1. aminated monoclinic HfO2(001), with 3.8 bridging NH2 and 3.8 bridging OH per nm², surface Hf atom (bonded to 5 O and N, and to O of the adsorbate; 1.2 Å below the adsorbate-free surface's top heavy atom; one of 2 alike) beside reacted HCOOH (split into CHO2 (on Hf) and H (on N)), coverage 0.95 per nm²: HSE06 ΔSCF on r2SCAN+rVV10 geometries (remark: its lab check passed, but had no case like this; the surface is metastable, as it has a lower form; its calibration, in a metal, may not carry over; other products may be lower; less sure for a transition metal in a compound) Hf 4f7/2 core ionization energy (relative to the vacuum level of the surface with no adsorbate, calibrated using one experimental peak) 20.76 eV